DFT results

## V3Mn2ReCo3Pt3 (P-1)
DFT-r2SCAN results
remark: doubtful
mean Re–neighbor distance (12 nearest neighbors): 2.661 Å

## Fe2 Pt1 Re1 (C2/m)
DFT-PBEsol results
remark: not the ground state
mean Re–neighbor distance (12 nearest neighbors): 2.605 Å
mean Pt–neighbor distance (12 nearest neighbors): 2.618 Å